Computed values

[r²SCAN+rVV10] clean bixbyite-type Y2O3(111), etch step CH3Cl(g) → CH3 (on 1 O) + Cl (on 3 Y) (CH3Cl breaking its C-Cl bond), A_cell = 1.94 nm²: Cl-C distance at the transition state (a bond that the reaction breaks) = 2.55 Å, lower bound on the transition state's imaginary frequency = 470 cm-1